Q: What does HSE06 give for arsenic substituting for oxygen in monoclinic zirconium oxide (charge 0, spin 1/2, on the O site with 3 Zr at a mean 2.09 Å, about C1 symmetry, nucleus: O with 4 Zr at 2.10 to 2.35 Å, 2.88 Å from the atom with the most spin) (remark: this charge is never the stable one)?
A: The principal component of A(¹⁷O) with the smallest absolute value is -7.46 MHz, the intermediate-magnitude principal value of the ¹⁷O hyperfine tensor is -7.56 MHz, the principal component of A(¹⁷O) with the largest absolute value is -13.9 MHz and the core correction A1c to the ¹⁷O Fermi-contact hyperfine coupling is 1.53 MHz.

Q: What does DD-PBE0 give for an O vacancy holding one H in amorphous Ga-Zn oxide (Ga:Zn = 1:1) (remark: a learned potential made the glass; not checked against measurements; some of its traps are shallow in r2SCAN, and may ionise in a larger cell)?
A: The site-to-site standard deviation of the +1/-1 thermodynamic transition level is 0.27 eV and the transition energy E(+1/-1), standard deviation over sites, after any downhill jump in each charge state is 0.27 eV.

Task: estimate the HSE06 result for boron substituting for aluminum neighboring a vacant aluminum site in wurtzite aluminium nitride (P63mc, No. 186) (most favourable atomic arrangement for each defect charge) (remark: not checked against measurements).
Answer: formation energy change ΔE_form at the VBM for defect charge -1 and a -1.5% hydrostatic change in cell volume -138 meV, formation energy change ΔE_form at the VBM for defect charge -1 and a +1.5% hydrostatic change in cell volume 116 meV, formation enthalpy change of the defect in charge state -1 with -2% equibiaxial strain in the (001) plane, Fermi energy at the valence-band edge -25 meV, formation enthalpy change of the defect in charge state -1 with +2% equibiaxial strain in the (001) plane, Fermi energy at the valence-band edge -124 meV, change in defect formation energy at -1% strain under uniaxial stress along [100] for charge state -1, most favorable orientation, Fermi level at the VBM -18 meV and change in defect formation energy at +1% strain under uniaxial stress along [100] for charge state -1, most favorable orientation, Fermi level at the VBM -46 meV

Task: estimate the r²SCAN result for a palladium interstitial in c-indium sesquioxide (remark: the spin is unsure; a lower state may be missing).
Answer: on-site magnetic moment of Pd in the +2 charge state, integrated over the PAW sphere 1.16 μB and on-site magnetic moment of Pd in the +1 charge state, integrated over the PAW sphere 0.69 μB

Task: estimate the r²SCAN-D4//ωB97X-D3(BJ) result for the gas-phase EI fragmentation pathway SbCl2Br + e⁻ → SbClBr + Cl⁺ + 2e⁻ (remark: not checked against measurements).
Answer: 0 K thermochemical limit for the reaction 16.37 eV

Q: What does ωB97M-V//ωB97X-D3(BJ) give for the gas-phase dissociation SiMe2(OSiMe3)2⁺ → (CH3)2SiOSi(CH3)2OSi(CH3)3 + CH3⁺ (parent molecule: octamethyltrisiloxane) (remark: not checked against measurements)?
A: The energy of dissociation at 0 K is 4.91 eV.

Q: What does ωB97M-V//ωB97X-D3(BJ) give for dissociative electron ionisation of isolated AlH2(CF3) (products: AlH2, CF3⁺, 2 e⁻) (remark: not checked against measurements)?
A: The 0 K thermochemical limit for the reaction is 12.43 eV.

Task: estimate the r²SCAN result for an O atom (bonded to 3 In and 1 Zn; 2.88 Å from the defect) at interstitial H (charge -1; as H on metal; nearest metals In at 1.8 Å, Zn at 2.3 Å, Zn at 2.6 Å, Zn at 2.7 Å and In at 3.2 Å) in a-InZnO (In:Zn = 1:1) (remark: not checked against measurements; a learned potential made the glass; usually not the lowest form at this charge; without the cell's charged background, about 0.2 eV higher per unit of positive charge; with the core hole its sign may differ).
Answer: O 1s binding energy shift in the initial-state approximation, relative to the O mean in the pristine film -0.20 eV and initial-state contribution to the O 1s binding energy shift, referenced to the same atom with no defect present -0.06 eV

Q: What does transition-state theory with Eckart tunneling on PW6B95-D3(BJ)//ωB97X-D3(BJ) give for the gas-phase ligand exchange Ru(EtCp)(dmpd) + Al(CH3)3 → Ru(dmpd)(CH3) + Al(EtCp)(CH3)2 (dmpd: 2,4-dimethylpentadienyl) (remark: not checked against measurements; in ωB97M-V at 300 °C it's limited by the products' separation, so only an upper bound)?
A: The log₁₀ of the rate coefficient in cm³ molecule⁻¹ s⁻¹ at 100 °C in the high-pressure limit is -40.7, the log₁₀ of the rate coefficient in cm³ molecule⁻¹ s⁻¹ at 200 °C in the high-pressure limit is -33.7, the log₁₀ of the rate coefficient in cm³ molecule⁻¹ s⁻¹ at 300 °C in the high-pressure limit is -29.2 and the log₁₀ of the rate coefficient in cm³ molecule⁻¹ s⁻¹ at 400 °C in the high-pressure limit is -26.1.

Q: What does r²SCAN+rVV10 on rescaled r²SCAN geometries give for H(i) migration in MoC (molybdenum monocarbide) (P-6m2, No. 187) (remark: not checked against measurements; one hop wasn't confirmed by a DFT saddle, so a barrier may be higher)?
A: The 3D migration energy barrier Em without zero-point correction is 1.19 eV and the Em for 3D diffusion (incl. r2SCAN ZPE) is 1.21 eV.

Task: estimate the r²SCAN+rVV10//rev-vdW-DF2 result for the reaction Al(CH3CH(CH2)CH3)3I* → Al(CH3CH(CH2)CH3)3* + I* on Al-terminated θ-CuAl2(001) (remark: this method puts whole depositions too far uphill).
Answer: reaction energy E_rxn, non-interacting separate adsorbates -0.26 eV

Q: What does r²SCAN on HSE06 geometries give for germanium substituting for hafnium in HfZrO4 (hafnium zirconate) (Pc, No. 7) (polar orthorhombic phase, Hf and Zr in alternate (001) planes, charge -1, spin 1/2, about C1 symmetry, nucleus: O with 1 Hf at 2.09 Å, 2 Zr at 2.10 to 2.22 Å and 1 Ge at 2.39 Å, 2.39 Å from the atom with the most spin) (remark: this charge is never the stable one; in a test radical the isotropic part was over 25% off the all-electron value)?
A: The ¹⁷O isotropic hyperfine coupling constant is -27.6 MHz and the anisotropic ¹⁷O hyperfine coupling constant b (A∥ = a + 2b) is -6.44 MHz.

Task: estimate the optB88-vdW//rev-vdW-DF2 result for AlFI3(ads) on Al3Ta(110) with Al termination (remark: the same calculation in rev-vdW-DF2 missed its lab check; an adsorbate has partly split; some starts fell apart, so it may be short-lived).
Answer: energy of formation from Al(s), HF(g), HI(g) and H2(g) -6.95 eV

Task: estimate the HSE06 on r²SCAN geometries result for an In atom (bonded to 6 O; 3.61 Å from the defect) at an O vacancy holding one H (charge +1; as H on metal; the missing O was bonded to 2 In and 1 Ga; nearest metals Ga at 1.9 Å, In at 2.0 Å, In at 2.4 Å, Ga at 3.3 Å and Zn at 3.4 Å) in a-InGaZnO4 (cooling rate 3 K/ps) (remark: such values missed their lab check, which had only other elements; a learned potential made the glass).
Answer: indium-115 quadrupolar coupling C_Q 224 MHz

Q: What does optB88-vdW//rev-vdW-DF2 give for SiFN(CH3)2 adsorbed at the Si-terminated (011) face of MnP-structured RhSi, with axes b < a < c (remark: the same calculation in rev-vdW-DF2 missed its lab check)?
A: The formation energy referenced to gas-phase CH4, NH3, SiH4, HF and H2 is -1.74 eV.

Q: What does transition-state theory on rev-vdW-DF2//r²SCAN+rVV10 give for HfCl4 adsorbed on a full inhibitor layer of acetylacetone (enol) (bound by Hacac → C5H7O2* + ½ H2; 3.3 per nm²), less one molecule per cell, on pristine Mo(110) (A = 1.54 nm² per cell) (remark: not checked against measurements; with estimated vibrations)?
A: The activation energy of non-dissociative desorption at 250 °C (Arrhenius) is 1.14 eV, the base-10 logarithm of the rate constant for desorption of the intact molecule in s⁻¹ at 150 °C is 3.5, the base-10 logarithm of the rate constant for desorption of the intact molecule in s⁻¹ at 250 °C is 6.1 and the base-10 logarithm of the rate constant for desorption of the intact molecule in s⁻¹ at 350 °C is 7.8.

Task: estimate the r²SCAN on PBEsol geometries result for silicon atoms randomly occupying scandium lattice sites in ScSi (scandium monosilicide) (Cmcm, No. 63) (6.2 defects per 100 lattice sites, i.e. 12% of the Sc sublattice) (remark: many defects may have changed form on relaxing).
Answer: electronic density of states at the Fermi energy, N(EF) 0.48 states/(eV atom)

Task: estimate the RPBE ΔSCF on r²SCAN+rVV10 geometries result for an O atom (bonded to C, and to Ru of the surface; one of 2 alike) of intact adsorbed RuCpEt(CO)2 on Ru(0001)-p(2×2)-O (θ = 1/4, hcp sites) (coverage 0.99 × 10¹⁴ cm⁻²) (remark: not checked against measurements; at best metastable, as a reacted form is lower).
Answer: core-level O 1s binding-energy shift (relative to O bonded to C in gaseous RuCpEt(CO)2, after adding the adsorbate-free surface's work function) -2.48 eV

Q: What does CCSD(T)//ωB97X-D3(BJ) give for the gas-phase dissociative ionization e⁻ + TiBr4 → TiBr3 + Br⁺ + 2 e⁻ (remark: not checked against measurements; some of this molecule's thresholds have a large triples correction)?
A: The 0 K thermochemical limit for the reaction is 15.02 eV.

Task: estimate the ωB97X-D3(BJ) result for gaseous SiF(OSiH3)⁻ (doublet, anion of: fluoro(siloxo)silicon).
Answer: distance between the central Si atom and a coordinating F atom 1.703 Å, distance between the central Si atom and a coordinating O atom 1.741 Å and F-Si-O angle (at the central atom) 95 degrees

Q: What does r²SCAN give for an O atom (neighbours Ga at 1.82 Å (which has 4 O), Zn at 1.92 Å (2 O), In at 2.07 Å (5 O); 3.2 Å from the defect) at an O vacancy (charge +1; the missing O was bonded to 1 Ga and 3 Zn; nearest metals Zn at 1.7 Å, Zn at 1.7 Å, Zn at 2.5 Å, Ga at 2.8 Å and Zn at 3.1 Å) in amorphous oxide with a metal composition of In:Ga:Zn = 1:3:6 (remark: not checked against measurements; a learned potential made the glass; this form is never the stable one in HSE06)?
A: The ¹⁷O isotropic hfcc is -48.5 MHz, the principal value of A(¹⁷O) with the smallest magnitude is -40.7 MHz, the ¹⁷O hyperfine principal value (intermediate in magnitude) is -41.1 MHz and the largest-magnitude ¹⁷O A-tensor principal component is -63.8 MHz.

Q: What does r²SCAN+rVV10 give for SiMe3(NMe2) adsorbed on hydroxylated anatase TiO2(001), with 4.7 terminal OH per nm² (coverage 0.78 per nm², reacted: SiC5H16N (with H from the surface, unbound)) (remark: not checked against measurements; the real surface's reconstruction is left out; other products may be lower)?
A: The reactive adsorption energy relative to the gas-phase molecule (negative = exothermic) is -1.36 eV.

Task: estimate the harmonic transition-state theory on rev-vdW-DF2 result for Al(N(CH3)2)3F* → Al(N(CH3)2)3* + F* on the Al-terminated Al3Ti(110) surface (remark: this method missed its lab check on barriers).
Answer: log₁₀ of the forward rate constant kf (s⁻¹) at 200 °C 8.1, log₁₀ of the forward rate constant kf (s⁻¹) at 300 °C 9.1, log₁₀ of the forward rate constant kf (s⁻¹) at 400 °C 9.8 and log10 kb (s⁻¹ per site, unit coverages) at 300 °C 7.9

Q: What does LAK on r²SCAN geometries give for the nearest metal to an H on metal at an O vacancy holding one H (charge +1) in amorphous oxide with a metal composition of In:Ga:Zn = 3:1:1 (remark: such values missed their lab check, which had only other elements; a learned potential made the glass; some sites include a lasting rearrangement of the glass)?
A: The average absolute ¹¹⁵In quadrupole coupling constant C_Q over 5 sites occupied by In is 221 MHz, the smallest absolute ¹¹⁵In quadrupole coupling constant C_Q among 5 sites where the atom is In is 116 MHz, the maximum magnitude of the ¹¹⁵In quadrupolar coupling constant C_Q over 5 In sites is 360 MHz and the 1σ scatter of absolute ¹¹⁵In C_Q values over 5 sites occupied by In is 115 MHz.